Computed values

* Zr₅NbC₆ [No. 12], interstitial Br: r²SCAN change of the cell's net moment with one Br atom added 0.00 μB
* Hf₃C₂O [No. 12], interstitial Br: r²SCAN change of the cell's net moment with one Br atom added 0.00 μB